Computed values

Compound	Case	Method	Remark	Reaction barrier from the adsorbed state [eV]
a-HfO₂ with a surface OH coverage of 6.7 per nm²	reaction [C4H9S]* + Y(MeCp)3 → MeCp* + [C4H9S]Y(MeCp)2 (Y(MeCp)3 = tris(methylcyclopentadienyl)yttrium) at a full inhibitor layer of butanethiol (bound by BuSH + OH* → C4H9S* + H2O; 3.3 per nm²), 1.19 nm² supercell	rev-vdW-DF2//r²SCAN+rVV10	not checked against measurements; crowded by its periodic images; from a constrained structure, not a true saddle; one patch of a glass that a learned potential made	1.44